First-principles data

Task: estimate the optB86b-vdW result for Ta2MoWS8 [No. 1] (remark: doubtful: it includes the strain energy of another functional's geometry).
Answer: formation energy referenced to the Cm phases of TaWS4 and TaMoS4 -0.476 meV/atom

Task: estimate the DFT-r2SCAN result for Au2ZnSnS4 [No. 121].
Answer: theoretical energy band gap 0.0 eV

Task: estimate the DFT-PBEsol result for CaGe4O9 [No. 5] ((010)-plane biaxial strain: -1%).
Answer: total (electronic + ionic) dielectric constant 13

Task: estimate the DFT-PBEsol result for LaRu2In2B [No. 123].
Answer: V/N 18 A^3/atom

Q: What does PET-OMat-S (machine-learned potential) give for CaCdZn2Te4 [No. 115] (remark: without LO-TO splitting)?
A: The highest optical phonon frequency at Γ is 228 cm^-1.

Q: What does DFT-PBEsol give for PtAu5 [C2/m]?
A: The V/N is 17 A^3/atom.

Q: What does vdW-DF3-opt2 give for CaHOF [R3m] (+0.8% biaxial strain in the (0001) plane) (remark: without LO-TO splitting)?
A: The highest optical phonon frequency at Γ is 3482 cm^-1.

Task: estimate the DFT-r2SCAN result for chalcopyrite copper gallium ditelluride (uniaxial ε_[001] = +1.5%, ε⊥ = 0) (remark: without LO-TO splitting).
Answer: highest optical phonon frequency at Γ 202 cm^-1

Q: What does r2SCAN+D3(BJ)-ATM give for YScO4 [No. 8] (biaxially strained by +2% in the (010) plane, cell otherwise fixed)?
A: The direction-averaged optical dielectric constant is 4.179 and the n∞ (orientational average) is 2.044.

Task: estimate the DFT-r2SCAN result for AuPd2Sn [No. 119].
Answer: E_f -0.3 eV/atom

Q: What does DFT-PBEsol give for LaYAg2 [No. 225]?
A: The bulk modulus B is 65 GPa.

Task: estimate the MGGAC result for Ga3AlN2As2 [Cmm2].
Answer: theoretical energy band gap 0.0 eV